c-In2O3, substitutional N impurity at the O site, charge 0, spin 1/2, about C1 symmetry; r²SCAN on HSE06 geometries; spin population summed over all In atoms 0.00 electrons; spin population summed over all N atoms 0.81 electrons; spin population summed over all O atoms 0.20 electrons